Calculated properties

With AM05, we obtain for Cu2ClF (space group P4/mmm) a volume of 14 Å³ per atom.